Computed values

non-crystalline InGaZnO$_{4}$ formed by cooling at 3 kelvin per picosecond, O atom (neighbours Ga at 1.84 Å (which has 3 O), Ga at 1.85 Å (5 O), In at 2.24 Å (6 O); 3.25 Å from the defect) at an O vacancy holding one H (charge -1; as H on metal; the missing O was bonded to 2 Ga and 2 Zn; nearest metals Ga at 1.6 Å, Zn at 1.7 Å, Zn at 2.0 Å, Ga at 2.5 Å and Zn at 3.4 Å)
functional: r2SCAN ΔSCF
remark: not checked against measurements; a learned potential made the glass; it may ionize in a larger cell; metals trap two of the electrons, and in HSE06 such forms are almost never as stable as charge +1; without the cell's charged background, about 0.2 eV higher per unit of positive charge
O 1s core-level shift (CLS) from the mean O binding energy in the pristine film: -0.78 eV

(001)-oriented monoclinic HfO$_{2}$ on amorphous SiO$_{2}$, O atom (bonded to 4 Hf at 2.16 to 2.30 Å; 3.1 Å from the defect's centre; 5.2 Å into the monoclinic HfO2 from the interface) at interstitial H (charge +1; 5.6 Å into the monoclinic HfO2 from the interface) in a stack
functional: HSE06 ΔSCF
remark: atoms' shifts narrowly missed their lab check; one small model of the interface
defect-induced shift in the O 1s binding energy of the same atom: 0.32 eV

amorphous mixed oxide of indium, gallium and zinc in the atomic proportions 1:4:1, O atom (neighbours Ga at 1.91 Å (which has 4 O), Zn at 2.06 Å (3 O), Ga at 2.08 Å (5 O), In at 2.16 Å (5 O); 2.48 Å from the defect) at interstitial H (charge -1; as H on metal; nearest metals Zn at 1.6 Å, Ga at 1.8 Å, Ga at 2.4 Å, Ga at 2.8 Å and Ga at 2.9 Å)
functional: r2SCAN ΔSCF
remark: not checked against measurements; a learned potential made the glass; usually not the lowest form at this charge; includes a lasting rearrangement of the glass; without the cell's charged background, about 0.2 eV higher per unit of positive charge
O 1s core-level shift (CLS) from the mean O binding energy in the pristine film: -0.03 eV

Al$_{2}$O$_{3}$ film on the GaN(0001) substrate, O atom (bonded to 1 H at 0.98 Å, 2 Al at 1.97 to 2.08 Å and 1 Ga at 1.98 Å; bonded to the added H; 0.8 Å into the amorphous Al2O3 from the interface at the Ga face (0001) of GaN) at an O vacancy with added 2 H (charge +2; 0.9 Å into the amorphous Al2O3 from the interface at the Ga face (0001) of GaN) in a stack
functional: HSE06 ΔSCF
remark: atoms' shifts narrowly missed their lab check; one small model of the interface; the glass has partly ordered
defect-induced shift in the O 1s binding energy of the same atom: 3.43 eV